Task: estimate the HISS result for V_O with 2 Y on 2 neighbouring Hf sites near the m-HfO2(001)/a-SiO2 interface (z = 0.2 Å into m-HfO2, with z = 0 at interface 1) (remark: one site in one model; shallow levels aren't counted; the defect moves or rebonds away from this site).
Answer: most stable charge state for E_F at the valence band maximum of monoclinic HfO2 2 e and charge state of lowest formation energy, Fermi level at the CBM of monoclinic HfO2 -2 e